DFT results

At the r2SCAN+rVV10 level, the reaction [C2H3O2]* + Zr(NMe2)4 → NMe2* + [C2H3O2]Zr(NMe2)3* (Zr(NMe2)4 = tetrakis(dimethylamido)zirconium) at a full inhibitor layer of acetic acid (bound by AcOH + OH* → C2H3O2* + H2O; 4.5 per nm²), less one molecule per cell, on hydroxylated ZrO2(-111) in the monoclinic phase, with 4.5 bridging OH/nm² (supercell area of 1.33 nm²) (remark: not checked against measurements; from a constrained structure, not a true saddle; the constraint may raise the top) shows a TS energy relative to separated reactants of 0.04 eV and a surface reaction barrier starting from the adsorbed state of 1.17 eV.